First-principles data

formula, space group, system, functional, mean atomic volume [Å³ per atom]
C4 Hf2 Si1 Ti1, P3m1, under 2 GPa pressure, SevenNet-l3i5 (machine-learned potential), 13.6
Cr1 Ti5, Cmmm, -, PET-OMat-S (machine-learned potential), 16.2